Computed values

Hf<sub>2</sub>CoSn intermetallic [P2<sub>1</sub>/m] by HSE06 hybrid DFT -> calculated band gap 0.00 eV
TaSbO5 [Pmc21] by LAK (remark: doubtful: a reported test of magnetic order or of stability may not show what is said of it) -> calculated band gap 2.16 eV
Ti<sub>5</sub>Ru<sub>3</sub> intermetallic [P4/mmm], (110) surface plane, 4.3 Å thick layer by HSE06 hybrid DFT -> calculated band gap 0.00 eV
TaNb2W3 [P4/mmm] by HSE06 hybrid DFT -> calculated band gap 0.00 eV